Formula; Theory; Remark; Work of separation [J/m²]
orthorhombic ZrGe2(010)/orthorhombic Bi2TeO5(100) junction; r²SCAN+rVV10; this method failed a lab check: work of separation; 1.22